Simulation summary

DD-PBE0 on HSE06 geometries predicts that Cl on As's site in zinc-blende GaAs (F-43m) (charge +1, spin 1/2, about C3v symmetry, nucleus: As with 4 Ga at 2.44 to 2.45 Å, 10.19 Å from the atom with the most spin, mean of 3 alike) (remark: this charge is never the stable one; the isotropic part lacks core polarization) has an isotropic hyperfine coupling to arsenic-75 of 19.1 MHz and a ⁷⁵As anisotropic hyperfine constant b (A∥ = a + 2b) of 0.31 MHz.